Simulation summary

At the r²SCAN level, B_Si at the Si core of the 90° Shockley partial dislocation in cubic SiC (F-43m, #216) (Burgers vector 1/6⟨112⟩, line along ⟨110⟩, glide plane (111), core structure: glide set, with the double-period reconstruction, one defect per 12.3 Å of line) (remark: this method missed its lab check in Si) shows a binding energy to the dislocation (positive = attractive) at a Fermi level 0.52 eV above the VBM of 2.50 eV and a binding energy to the dislocation (positive = attractive) at a Fermi level 1.72 eV above the VBM of 0.68 eV.
According to dielectric-dependent r2SCAN hybrid on r2SCAN geometries, Cu substituting for Si at the 30° Shockley partial in cubic Si (Fd-3m, #227) (Burgers vector 1/6⟨112⟩, line along ⟨110⟩, glide plane (111), core structure: glide set, with its core atoms paired along the line, one defect per 15.4 Å of line) (remark: the same calculation in r2SCAN missed its lab check) has a binding energy to the dislocation in charge state -1 (positive = attractive) of 1.40 eV.